According to HSE06 ΔSCF, a Ge atom (bonded to 4 Si at 2.41 to 2.62 Å; 3.5 Å from the defect's centre; 6.4 Å into the Si0.75Ge0.25 from the other interface) at a Ge vacancy (charge -2; 7.6 Å into the Si0.75Ge0.25 from the interface) in a stack of heteroepitaxial Si₀.₇₅Ge₀.₂₅ on Si(001) constrained to the substrate's in-plane lattice constant (remark: atoms' shifts narrowly missed their lab check; one small model of the interface) has a Ge 2p core-level shift relative to the mean binding energy inside defect-free Si₀.₇₅Ge₀.₂₅ of -0.86 eV.
At the HSE06 ΔSCF level, a Ge atom (bonded to 2 Si at 2.36 to 2.37 Å and 2 Ge at 2.39 to 2.42 Å; 2.7 Å from the defect's centre; 7.8 Å into the Si0.5Ge0.5 from the interface) at interstitial H (charge -1; 7.9 Å into the Si0.5Ge0.5 from the interface) in a stack of SiO₂ on Si₀.₅Ge₀.₅(001) pseudomorphic to Si (remark: atoms' shifts narrowly missed their lab check; one small model of the interface; the alloy is an ordered stand-in) shows a Ge 2p core-level shift relative to the mean binding energy inside defect-free Si₀.₅Ge₀.₅ of -0.52 eV.
At the PBEsol ΔSCF on r²SCAN geometries level, B on Ge's site next to Sb on Si's site in zinc-blende SiGe in F-43m (an ordered alloy, charge 0, atom: Ge with 3 Si at 2.39 to 2.40 Å and 1 Sb at 2.64 Å, 2.6 Å from the defect) (remark: such values missed their lab check; one k-point can split like atoms by about 0.3 eV) shows a Ge 2p core-level binding energy shift from the defect-free crystal of 0.20 eV.
According to PBEsol ΔSCF on HSE06 geometries, a Ge atom (bonded to 1 F at 1.76 Å, 2 Si at 2.37 to 2.44 Å and 1 Ge at 2.47 Å; bonded to the added F; 1.5 Å into the Si0.25Ge0.75 from the interface) at a Ge dangling bond (backed by two Si and one Ge) with added F (charge 0; 0.6 Å into the Si0.25Ge0.75 from the interface) in a stack of SiO₂ on strain-free, (001)-oriented Si₀.₂₅Ge₀.₇₅ (remark: atoms' shifts narrowly missed their lab check; one small model of the interface; the alloy is an ordered stand-in) has a Ge 2p core-level shift relative to the mean binding energy inside defect-free Si₀.₂₅Ge₀.₇₅ of 0.40 eV, an initial-state component of the Ge 2p binding-energy shift, referenced to the average peak position inside the pristine Si₀.₂₅Ge₀.₇₅ of 0.05 eV and a ΔE_B(Ge 2p), final-state component, referred to the average line inside the Si₀.₂₅Ge₀.₇₅ in the defect-free structure of 0.35 eV.
According to PBEsol ΔSCF on HSE06 geometries, a Ge atom (bonded to 3 O at 1.75 to 1.77 Å and 1 Ge at 2.51 Å; 1.4 Å from the defect's centre; 2.9 Å into the amorphous GeO2 from the interface) at an O vacancy (charge 0; 1.5 Å into the amorphous GeO2 from the interface) in a stack of GeO2 on Ge(001) (remark: atoms' shifts narrowly missed their lab check; one small model of the interface; includes this model's interface dipole) has a Ge 2p binding energy shift with respect to the average in the interior of defect-free germanium of 1.21 eV, a Ge 2p initial-state shift with respect to the average binding energy in the interior of the germanium without the defect of 0.09 eV and a Ge 2p BE shift due to core-hole screening, relative to the mean line inside the Ge in the absence of the defect of 1.12 eV.
According to HSE06 ΔSCF on r²SCAN geometries, a defect pair of Ge on the Al site and Zn on the Al site (GeAl–ZnAl) in α-aluminum(III) oxide in R3̄c (charge 0, atom: Ge with 6 O at 1.89 to 1.91 Å, part of the defect) (remark: such values missed their lab check) has a Ge 2p core-level shift with respect to Ge_Al in the +1 charge state of -0.69 eV.
According to r²SCAN ΔSCF on HSE06 geometries, a Ge atom (bonded to 3 Si at 2.37 to 2.40 Å and 1 Ge at 2.40 Å; 6.1 Å from the defect's centre; 7.4 Å into the Si0.5Ge0.5 from the Si0.5Ge0.5/SiO2 interface at the channel's upper face) at interstitial H (charge -1; 7.2 Å into the Si0.5Ge0.5 from the Si0.5Ge0.5/SiO2 interface at the channel's upper face) in a stack of HfO2/SiO2 on Si0.5Ge0.5(001) strained to Si (remark: atoms' shifts narrowly missed their lab check; one small model of the interface; the alloy is an ordered stand-in) has a Ge 2p core-level shift relative to the mean binding energy inside defect-free Si₀.₅Ge₀.₅ of -0.18 eV.
According to r²SCAN ΔSCF, As on Ge's site next to In on Ge's site in diamond-cubic Ge in Fd-3m (at the measured lattice, charge 0, atom: Ge with 3 Ge at 2.42 to 2.43 Å and 1 In at 2.55 Å, 2.6 Å from the defect) (remark: such values missed their lab check; one k-point can split like atoms by about 0.3 eV) has a Ge 2p core-level binding energy shift from the defect-free crystal of -0.38 eV, an initial-state Ge 2p binding-energy shift with respect to the pristine crystal of -0.36 eV and a final-state contribution to the Ge 2p core-level shift relative to the perfect crystal of -0.02 eV.
At the r²SCAN ΔSCF on HSE06 geometries level, a Ge atom (bonded to 2 Si at 2.39 to 2.69 Å and 2 Ge at 2.45 to 2.52 Å; 2.1 Å from the defect's centre; 6.6 Å into the Si0.5Ge0.5 from the interface) at a Ge vacancy (charge -2; 7.8 Å into the Si0.5Ge0.5 from the interface) in a stack of heteroepitaxial Si₀.₅Ge₀.₅ on Si(001) constrained to the substrate's in-plane lattice constant (remark: atoms' shifts narrowly missed their lab check; one small model of the interface) shows a Ge 2p core-level shift relative to the mean binding energy inside defect-free Si₀.₅Ge₀.₅ of -0.88 eV.